DFT results

r²SCAN+rVV10 shifted to the HSE06 gap gives CuBr2·4H2O (P21/c) a threshold energy for direct absorption of 1 per micrometer of 2.90 eV, a theoretical blueshift of the absorption onset from the bandgap of 0.03 eV, a threshold energy for direct absorption of 10 per micrometer of 2.96 eV, an α at 589 nm (direct transitions only) of 0.00 per μm and a theoretical maximum power conversion efficiency of a 0.5 μm thick solar cell from direct absorption of 5.8 %.

r²SCAN shifted to the HSE06 gap predicts that YAlO3 (Cmcm) has a threshold energy for direct absorption of 1 per micrometer of 6.27 eV, a theoretical blueshift of the absorption onset from the bandgap of 0.53 eV, a threshold energy for direct absorption of 10 per micrometer of 7.20 eV, an α at 589 nm (direct transitions only) of 0.00 per μm and a theoretical maximum power conversion efficiency of a 0.5 μm thick solar cell from direct absorption of 0.0 %.

r²SCAN+rVV10 shifted to the HSE06 gap predicts that C16H40CuN14 (I4/m) has a threshold energy for direct absorption of 1 per micrometer of 3.75 eV, a theoretical blueshift of the absorption onset from the bandgap of 1.10 eV, a threshold energy for direct absorption of 10 per micrometer of 3.78 eV, an α at 589 nm (direct transitions only) of 0.00 per μm and a theoretical maximum power conversion efficiency of a 0.5 μm thick solar cell from direct absorption of 0.4 %.

r²SCAN+rVV10 shifted to the HSE06 gap predicts that RbLiSnCl4 (P21/m) has a threshold energy for direct absorption of 1 per micrometer of 4.48 eV, a theoretical blueshift of the absorption onset from the bandgap of 0.06 eV, a threshold energy for direct absorption of 10 per micrometer of 4.64 eV, an α at 589 nm (direct transitions only) of 0.00 per μm and a theoretical maximum power conversion efficiency of a 0.5 μm thick solar cell from direct absorption of 0.0 %.

r²SCAN shifted to the HSE06 gap gives HfTaO3N (P21) a threshold energy for direct absorption of 1 per micrometer of 4.26 eV, a theoretical blueshift of the absorption onset from the bandgap of 0.06 eV, a threshold energy for direct absorption of 10 per micrometer of 4.56 eV, an α at 589 nm (direct transitions only) of 0.00 per μm and a theoretical maximum power conversion efficiency of a 0.5 μm thick solar cell from direct absorption of 0.0 %.

r²SCAN shifted to the HSE06 gap gives NaCa2ReO6 (P21/c) a threshold energy for direct absorption of 1 per micrometer of 3.85 eV, a theoretical blueshift of the absorption onset from the bandgap of 0.23 eV, a threshold energy for direct absorption of 10 per micrometer of 4.11 eV, an α at 589 nm (direct transitions only) of 0.00 per μm and a theoretical maximum power conversion efficiency of a 0.5 μm thick solar cell from direct absorption of 0.2 %.

r²SCAN shifted to the HSE06 gap predicts that 2H-CuScO2 has a threshold energy for direct absorption of 1 per micrometer of 3.74 eV, a theoretical blueshift of the absorption onset from the bandgap of 0.08 eV, a threshold energy for direct absorption of 10 per micrometer of 3.81 eV, an α at 589 nm (direct transitions only) of 0.00 per μm and a theoretical maximum power conversion efficiency of a 0.5 μm thick solar cell from direct absorption of 0.4 %.

r²SCAN+rVV10 shifted to the HSE06 gap predicts that GdBiBr6 (C2) has a threshold energy for direct absorption of 1 per micrometer of 4.56 eV, a theoretical blueshift of the absorption onset from the bandgap of 0.19 eV, a threshold energy for direct absorption of 10 per micrometer of 5.23 eV, an α at 589 nm (direct transitions only) of 0.00 per μm and a theoretical maximum power conversion efficiency of a 0.5 μm thick solar cell from direct absorption of 0.0 %.

r²SCAN+rVV10 shifted to the HSE06 gap gives KCaCdBr5 (C2/c) a threshold energy for direct absorption of 1 per micrometer of 4.62 eV, a theoretical blueshift of the absorption onset from the bandgap of 0.06 eV, a threshold energy for direct absorption of 10 per micrometer of 5.22 eV, an α at 589 nm (direct transitions only) of 0.00 per μm and a theoretical maximum power conversion efficiency of a 0.5 μm thick solar cell from direct absorption of 0.0 %.

r²SCAN shifted to the HSE06 gap gives K2ScIO6 (R-3m) a threshold energy for direct absorption of 1 per micrometer of 4.56 eV, a theoretical blueshift of the absorption onset from the bandgap of 0.66 eV, a threshold energy for direct absorption of 10 per micrometer of 4.93 eV, an α at 589 nm (direct transitions only) of 0.00 per μm and a theoretical maximum power conversion efficiency of a 0.5 μm thick solar cell from direct absorption of 0.0 %.

r²SCAN+rVV10 shifted to the HSE06 gap gives C15H13N3O2 (P-1) a threshold energy for direct absorption of 1 per micrometer of 4.14 eV, a theoretical blueshift of the absorption onset from the bandgap of 0.15 eV, a threshold energy for direct absorption of 10 per micrometer of 4.26 eV, an α at 589 nm (direct transitions only) of 0.00 per μm and a theoretical maximum power conversion efficiency of a 0.5 μm thick solar cell from direct absorption of 0.0 %.

r²SCAN shifted to the HSE06 gap gives K3Tb2ErO6 (C2/m) (remark: 4f levels left out) a threshold energy for direct absorption of 1 per micrometer of 5.73 eV, a theoretical blueshift of the absorption onset from the bandgap of 0.21 eV, a threshold energy for direct absorption of 10 per micrometer of 5.86 eV, an α at 589 nm (direct transitions only) of 0.00 per μm and a theoretical maximum power conversion efficiency of a 0.5 μm thick solar cell from direct absorption of 0.0 %.